{"compound": "Cu (copper)", "space_group": "No. 225", "system": "Ru_Cu-O_i pair, 108-site supercell", "method": "PBEsol on rescaled r²SCAN geometries", "remark": "not checked against measurements; only an order of magnitude, with no vibrational entropy", "log₁₀ Keq for the pairing reaction X + Y ⇌ XY at 100 °C (dilute limit, concentrations normalized per host atom)": 1.7, "log₁₀ Keq for the pairing reaction X + Y ⇌ XY at 400 °C (dilute limit, concentrations normalized per host atom)": 1.6}
{"compound": "Al (aluminium)", "space_group": "No. 225", "system": "pair of fluorine atoms substituting for aluminum in off-center positions, 108-site supercell", "method": "r2SCAN meta-GGA", "remark": "not checked against measurements; may include binding to the vacancy beside F; the two sharing one site, which wasn't tried, may be lower; the interaction reaches far, so further shells and periodic images may matter; only an order of magnitude, with no vibrational entropy", "log₁₀ Keq for the pairing reaction X + Y ⇌ XY at 100 °C (dilute limit, concentrations normalized per host atom)": 14.0, "log₁₀ Keq for the pairing reaction X + Y ⇌ XY at 400 °C (dilute limit, concentrations normalized per host atom)": 7.3}
{"compound": "Ir", "space_group": "Fm-3m", "system": "Al-H pair (Al on Ir's site and interstitial H), 108-site supercell", "method": "RPBE on rescaled r²SCAN geometries", "remark": "not checked against measurements; only an order of magnitude, with no vibrational entropy", "log₁₀ Keq for the pairing reaction X + Y ⇌ XY at 100 °C (dilute limit, concentrations normalized per host atom)": 2.0, "log₁₀ Keq for the pairing reaction X + Y ⇌ XY at 400 °C (dilute limit, concentrations normalized per host atom)": 1.8}